Calculated properties

DFT (r2SCAN) gives TlPu3O9 (space group Cmmm) an E_coh per atom of 5.33 eV atom⁻¹ and a theoretical density of 7.97 g/cm^3. r2SCAN with spin–orbit coupling predicts that V7Al (space group Cmmm) has a MCA constant of 0.022 MJ/m³ and an E_MCA of 0.0074 meV per magnetic atom. DFT (r2SCAN) predicts that Mg3PtAu (space group Fmmm) has a zz component of the Pt electric-field-gradient tensor in its principal axis system of -34.0 ×10²¹ V/m², a Pt-site field-gradient asymmetry parameter of 0.31, a zz component of the Au electric-field-gradient tensor in its principal axis system of -22.6 ×10²¹ V/m², an Au-site field-gradient asymmetry parameter of 0.23, a magnitude of CQ(Au) of 299 MHz and a highest ν_NQR(Au) of 151 MHz. r2SCAN with HSE06 band edges gives the O_{F} defect in K2GeF6 (space group P-3m1) a trap level Et − Ev (+2/+1) of 0.74 eV and a trap depth Ec − Et (+2/+1) of 8.00 eV. DFT (r2SCAN) gives the 193Ir Mössbauer spectrum of La2NiIr2 (space group Immm) a quadrupole splitting ΔEQ of Ir of 5.75 mm/s, a zz component of the Ir electric-field-gradient tensor in its principal axis system of 33.8 ×10²¹ V/m² and an Ir-site field-gradient asymmetry parameter of 0.80. DFT (r2SCAN) gives Ta6Mo5Au (space group Immm) a zz component of the Au electric-field-gradient tensor in its principal axis system of 3.66 ×10²¹ V/m², an Au-site field-gradient asymmetry parameter of 0.10, a magnitude of CQ(Au) of 48.5 MHz and a highest ν_NQR(Au) of 24.3 MHz. DFT (r2SCAN) gives LaPtGa (space group P63/mmc) a zz component of the Pt electric-field-gradient tensor in its principal axis system of 39.3 ×10²¹ V/m² and a Pt-site field-gradient asymmetry parameter of 0.00. r2SCAN+U gives K3Fe2O4 (space group Fdd2) a square root of the per-axis mean-square displacement (MSD) of K at 298 K of 0.130 Å, a square root of the per-axis mean-square displacement (MSD) of Fe at 298 K of 0.084 Å and a square root of the per-axis mean-square displacement (MSD) of O at 298 K of 0.107 Å. r2SCAN with spin–orbit coupling predicts that FeIr2 (space group C2/m) has a Fe orbital moment for magnetization along the b axis of 0.092 μB and a Fe orbital magnetic moment (spin quantization axis along [1 0 −0.16]) of 0.110 μB. DFT (r2SCAN) predicts that Sc2Ni3IrSi4 (space group P-4m2) has a zz component of the Ir electric-field-gradient tensor in its principal axis system of -5.36 ×10²¹ V/m² and an Ir-site field-gradient asymmetry parameter of 0.00. DFT (r2SCAN) predicts that the 197Au Mössbauer spectrum of ScPdPtAu (space group I-4m2) has a quadrupole splitting ΔEQ of Au of -2.49 mm/s, a zz component of the Au electric-field-gradient tensor in its principal axis system of -23.4 ×10²¹ V/m² and an Au-site field-gradient asymmetry parameter of 0.00. r2SCAN with spin–orbit coupling predicts that negative charge carriers (e⁻) in La6ZnGe2S14 (space group P3) has a Seebeck coefficient α for a doping density of 1e+21/cm³ at 600 K of -94 uV/K. DFT (r2SCAN) predicts that the 193Ir Mössbauer spectrum of Sc4IrPt5 (space group C2/m) has a quadrupole splitting ΔEQ of Ir of -4.12 mm/s, a zz component of the Ir electric-field-gradient tensor in its principal axis system of -26.6 ×10²¹ V/m² and an Ir-site field-gradient asymmetry parameter of 0.14. DFT (r2SCAN) gives Pt2AuB2 (space group I4/mmm) a zz component of the Pt electric-field-gradient tensor in its principal axis system of -11.4 ×10²¹ V/m², a Pt-site field-gradient asymmetry parameter of 0.00, a zz component of the Au electric-field-gradient tensor in its principal axis system of 16.1 ×10²¹ V/m², an Au-site field-gradient asymmetry parameter of 0.00, a magnitude of CQ(Au) of 213 MHz and a highest ν_NQR(Au) of 107 MHz. r2SCAN+rVV10 predicts that RbHgRuBr6 (space group P312) has a magnitude of CQ(Hg) of 66.1 MHz, a highest ν_NQR(Hg) of 33.1 MHz, a zz component of the Ru electric-field-gradient tensor in its principal axis system of 17.5 ×10²¹ V/m², a Ru-site field-gradient asymmetry parameter of 0.08, a magnitude of CQ(Ru) of 194 MHz and a highest ν_NQR(Ru) of 58.3 MHz. DFT (r2SCAN) gives the 197Au Mössbauer spectrum of IrAuZn (space group P4/nmm) a quadrupole splitting ΔEQ of Au of 1.23 mm/s, a zz component of the Au electric-field-gradient tensor in its principal axis system of 11.6 ×10²¹ V/m² and an Au-site field-gradient asymmetry parameter of 0.00.